{"compound": "WMoSn", "space_group": "I4/mmm", "system": "+0.5% biaxial strain in the (001) plane", "method": "GGA-PBEsol", "density of electronic states g(E) within roughly 0.2 eV on either side of the Fermi level [states/eV per atom]": 0.350, "strain energy Es [meV/atom]": 0.950, "average in-plane normal stress (+ tensile, − compressive) [GPa]": 1.618}
{"compound": "MnIn", "space_group": "No. 221", "method": "WC", "remark": "not the ground state", "density of electronic states g(E) within roughly 0.2 eV on either side of the Fermi level [states/eV per atom]": 0.887, "average Fermi velocity [10⁵ m/s]": 3.410, "near-EF spin polarization [%]": -65.48, "maximum local spin moment [Bohr magnetons]": 3.286}
{"compound": "Ru4NiPdAl4", "space_group": "No. 38", "system": "-1.5% uniaxial strain along [001]", "method": "HSE06 hybrid DFT", "density of electronic states g(E) within roughly 0.2 eV on either side of the Fermi level [states/eV per atom]": 0.687, "strain energy Es [meV/atom]": 1.992, "stress along the uniaxial loading direction (positive for tension) [GPa]": -3.113}
{"compound": "VMo5Ge2", "space_group": "No. 115", "system": "on the lattice of TiMo5Ge2", "method": "r2SCAN+SOC", "density of electronic states g(E) within roughly 0.2 eV on either side of the Fermi level [states/eV per atom]": 0.527}
{"compound": "Hf3RuIn2", "space_group": "No. 123", "method": "GGA-PBEsol", "density of electronic states g(E) within roughly 0.2 eV on either side of the Fermi level [states/eV per atom]": 0.690, "modulus of rigidity (Hill average) [GPa]": 48.62, "Young's modulus E in the Hill approximation [GPa]": 129.0, "stiffness matrix element C11 [GPa]": 233.3, "stiffness matrix element C12 [GPa]": 73.80, "stiffness matrix element C13 [GPa]": 85.32}
{"compound": "CaCu2As2", "space_group": "No. 164", "system": "on the lattice of CaMn2As2", "method": "DFT-LDA", "density of electronic states g(E) within roughly 0.2 eV on either side of the Fermi level [states/eV per atom]": 0.546}
{"compound": "Zr2TiFe3", "space_group": "No. 166", "method": "r2SCAN meta-GGA", "remark": "doubtful", "density of electronic states g(E) within roughly 0.2 eV on either side of the Fermi level [states/eV per atom]": 0.670, "near-EF spin polarization [%]": 26.92, "maximum local spin moment [Bohr magnetons]": 2.387}
{"compound": "LaGaAl", "space_group": "No. 12", "method": "vdW-DF-cx", "density of electronic states g(E) within roughly 0.2 eV on either side of the Fermi level [states/eV per atom]": 0.468}
{"compound": "IrPtGe", "space_group": "F-43m", "method": "r2SCAN meta-GGA", "density of electronic states g(E) within roughly 0.2 eV on either side of the Fermi level [states/eV per atom]": 0.302, "average Fermi velocity [10⁵ m/s]": 10.27}
{"compound": "Ti2W2CN3", "space_group": "No. 25", "method": "r2SCAN meta-GGA", "density of electronic states g(E) within roughly 0.2 eV on either side of the Fermi level [states/eV per atom]": 0.256}
{"compound": "beryllium telluride", "space_group": "No. 225", "method": "GGA-PBEsol", "density of electronic states g(E) within roughly 0.2 eV on either side of the Fermi level [states/eV per atom]": 0.317, "average Fermi velocity [10⁵ m/s]": 7.041, "energy difference ΔE with respect to the zincblende phase [meV/atom]": 446.8}
{"compound": "Al", "space_group": "I4/mmm", "method": "rSCAN", "density of electronic states g(E) within roughly 0.2 eV on either side of the Fermi level [states/eV per atom]": 0.404}